formula  case  functional  remark  log₁₀ k_eff (effective rate per bond in s⁻¹, equilibrium with 1 bar gas, 25 °C)
amorphous CaMgSi2O6  reaction Ca-O + H2 → Ca-H + H-O of one molecule with one Ca-O bond, at one 2.33 Å bond picked as typical, with the attacked Ca bonded to 8 O, and the leaving O to 1 Si, 1 Mg and 2 Ca at angles of 84°, 91° and 140° to the bond  transition-state theory on r²SCAN+rVV10  not checked against measurements; a learned potential made the glass; other bonds change too; may be several orders of magnitude too high; the search is unsure in glasses with a metal; rough, as the saddle's unstable mode wasn't resolved; no tunnelling or back reaction  -29.8
Ta₂O₅ with an amorphous structure  reaction Ta-O + H2S → Ta-SH + H-O of one molecule with one Ta-O bond, single typical site: bond length 2.02 Å, Ta under attack with 6 O neighbors, departing O with 2 Ta neighbors and a bond angle of 167°  transition-state theory on r²SCAN+rVV10  not checked against measurements; a learned potential made the glass; other bonds change too; may be several orders of magnitude too high; the search is unsure in glasses with a metal; the attacked bond doesn't fully break; no tunnelling or back reaction  -38.4
HfSiO₄ with an amorphous structure  reaction Si-O + CH3OH → Si-OCH3 + H-O of one molecule with one Si-O bond, at one 1.59 Å bond selected for low product energy, attacked Si coordinated by 4 O, leaving O by 1 Si and 1 Hf, Si–O–Hf angle 103°  transition-state theory on r²SCAN+rVV10  not checked against measurements; a learned potential made the glass; other bonds change too; may be several orders of magnitude too high; the search is unsure in glasses with a metal; leaves out any barrier to the bond's final parting; no tunnelling or back reaction  -8.5
amorphous TiSi2O6  reaction Ti-O + NH3 → Ti-NH2 + H-O of one molecule with one Ti-O bond, at one 1.93 Å bond picked as typical, with the attacked Ti bonded to 5 O, and the leaving O to 3 Ti at angles of 92° and 128° to the bond  transition-state theory on r²SCAN+rVV10  not checked against measurements; a learned potential made the glass; other bonds change too; may be several orders of magnitude too high; the search is unsure in glasses with a metal; no tunnelling or back reaction  -23.1
TeO₂ with an amorphous structure  reaction Te-O + NH3 → Te-NH2 + H-O of one molecule with one Te-O bond, single typical site: bond length 2.03 Å, Te under attack with 4 O neighbors, departing O with 2 Te neighbors and a bond angle of 123°  transition-state theory on r²SCAN+rVV10  not checked against measurements; a learned potential made the glass; other bonds change too; may be several orders of magnitude too high; the attacked bond doesn't fully break; no tunnelling or back reaction  -32.3
amorphous silicon oxycarbide with 9% C and no H (modelled as Si42C10O64)  reaction Si-O + CH3OH → Si-OCH3 + H-O of one molecule with one Si-O bond, at one 1.67 Å bond picked as typical, with the attacked Si bonded to 3 O and 1 C, and the leaving O to 2 Si at an angle of 131° to the bond  transition-state theory on r²SCAN+rVV10  not checked against measurements; the glass is a bond-switching model; other bonds change too; may be several orders of magnitude too high; no tunnelling or back reaction  -28.8